Compound & Symmetry & Case & Theory & Remark & γ$_{surf}$ [J m-2] & experimental value \\
\hline
AuCoPd$_{6}$S$_{4}$Se$_{4}$ & P$\bar{4}$ & (120) surface plane & GGA-PBEsol & - & 0.66 & - \\
FeP$_{2}$Zn & P6$_{3}$/mmc & (10$\bar{1}$2) surface plane & r²SCAN & - & 0.68 & - \\
Mn2Pt2Al & I4/mmm & (110) surface & r²SCAN & - & 1.53 & - \\
Fe$_{8}$NbScZr$_{2}$ & P$\bar{4}$m2 & (001) surface plane & r²SCAN+rVV10 & - & 2.65 & - \\
As$_{2}$LaMn$_{2}$NdTe$_{2}$ & P3m1 & (11$\bar{2}$0) surface plane & r²SCAN+rVV10 & - & 0.64 & - \\
Co$_{4}$Ga$_{8}$Ir & P4/mmm & (221) surface plane & r²SCAN & - & 1.43 & - \\
CuO$_{3}$Y & Pnma & (201) surface plane & r²SCAN+U & - & 1.30 & - \\
Co$_{4}$HfSbSn$_{2}$Ti$_{2}$ & Imm2 & (031) surface plane & GGA-PBEsol & - & 1.90 & - \\
CoGe$_{4}$Mn$_{9}$ & I222 & (100) surface plane & r²SCAN & - & 1.41 & - \\
Ag$_{2}$GaIO$_{6}$ & R3 & (0001) surface plane & r²SCAN+rVV10 & - & 0.62 & - \\
HfSn & P2$_{1}$3 & (210) surface plane & GGA-PBEsol & - & 1.42 & - \\
Ba$_{3}$Ge$_{2}$Pb$_{4}$ & P$\bar{3}$m1 & (01$\bar{1}$3) surface plane & r²SCAN & - & 0.45 & - \\
Lu$_{3}$O$_{6}$Rh & P2$_{1}$/c & (112) surface plane & r²SCAN+rVV10 & - & 1.75 & - \\
Fe3Ge & I4/mmm & (111) surface & r²SCAN & - & 1.81 & - \\
F$_{5}$LaRb$_{2}$ & Pnma & (011) surface plane & r²SCAN & - & 0.35 & - \\
Fe$_{4}$O$_{9}$Pb$_{3}$ & R$\bar{3}$ & (11$\bar{2}$0) surface plane & r²SCAN+U & - & 0.72 & - \\
Ir$_{2}$O$_{6}$W & Pna2$_{1}$ & (110) surface plane & r²SCAN & - & 1.80 & - \\
alpha-B2O3 & P3121 & (01-11) surface & r²SCAN & - & 0.38 & B2O3 (phase not stated): mean surface energy = 0.096 J/m² (solid) \\
Co$_{2}$GeSi & P2$_{1}$ & (102) surface plane, spin-paired calculation & r²SCAN & - & 1.78 & - \\
C$_{3}$Cr$_{2}$Nb$_{2}$ & R$\bar{3}$m & (0001) surface plane & r²SCAN & - & 1.66 & - \\
BiGaO$_{3}$ & C2/c & (31$\bar{1}$) surface plane & r²SCAN & - & 0.89 & - \\
Co$_{2}$Ga$_{3}$Ni & P$\bar{3}$m1 & (10$\bar{1}$3) surface plane & r²SCAN & - & 1.65 & - \\
Fe$_{3}$Nb$_{2}$Ru$_{2}$Sb$_{5}$Ti$_{3}$ & Imm2 & (121) surface plane & GGA-PBEsol & - & 1.79 & - \\
CaMnO$_{6}$YZr & Cc & (221) surface plane & r²SCAN & - & 1.23 & - \\
O$_{2}$TlZr$_{2}$ & I4/mmm & (112) surface plane & r²SCAN & - & 1.25 & - \\
WNiB & Pnma & (112) surface, no spin & r²SCAN & - & 3.12 & - \\
HgLiO & I4/mmm & (100) surface plane & r²SCAN & - & 0.29 & - \\
Fe$_{2}$NiO$_{4}$ & Pmma & (012) surface plane & r²SCAN+U & may be polar & 1.64 & - \\
C$_{16}$FeTi$_{15}$ & Im$\bar{3}$m & (100) surface plane & r²SCAN & - & 1.70 & - \\
GeV$_{8}$W & P2/m & (010) surface plane & r²SCAN & - & 2.65 & - \\
AlCuLa & P$\bar{6}$2m & (10$\bar{1}$1) surface plane & r²SCAN+rVV10 & - & 1.35 & - \\
LiAgSn$_{2}$F$_{10}$·2H$_{2}$O & P1 & (001) surface plane & r²SCAN & - & 0.29 & - \\